[r²SCAN] MgZn₄S₅ (magnesium zinc sulfide) (P3m1, #156), (112̄1) face: surface energy = 0.60 J/m2
[r²SCAN] NaGa₃N₃H (P3m1, #156), (101̄0) face (remark: perhaps lowered by a distortion): surface energy = 1.70 J/m2
[r²SCAN] intermetallic Fe₂Ni₃Cu (Cmmm, #65), (3 1 1) face: surface energy = 2.02 J/m2
[r²SCAN] Li₁₀Au₃Zn₄GaAl₂As₁₀ (C2, #5), (1 3 1̄) face: surface energy = 0.55 J/m2
[r²SCAN] ReRuOsB₆ (rhenium ruthenium osmium boride) (Ama2, #40), (1 2 0) face: surface energy = 2.96 J/m2
[r²SCAN] NaMg₂AlSe₄ (sodium magnesium aluminum selenide) (Pmn2₁, #31), (1 1 0) face: surface energy = 0.40 J/m2
[r²SCAN] Tc₅Si₃ (technetium silicide) (P4/mmm, #123), (1 0 4) face: surface energy = 2.24 J/m2
[r2SCAN+rVV10] SrZn₂Sb₂ (strontium zinc antimonide) (Pnma, #62), (1 0 0) face: surface energy = 0.61 J/m2
[r2SCAN+U] AlHfMo3O8 (P63mc), (10-10) surface: surface energy = 1.73 J/m2
[r²SCAN] Sc3Se2S2 (C2/m), (31-1) surface: surface energy = 0.51 J/m2
[r²SCAN] Cu₂Be₁₃Te₁₄ (copper beryllium telluride) (Pm, #6), (1 0 0) face (remark: may be polar): surface energy = 0.42 J/m2
[r2SCAN+U] CaMnO₃ (calcium manganese oxide) (Pnma, #62), (1 0 0) face: surface energy = 1.39 J/m2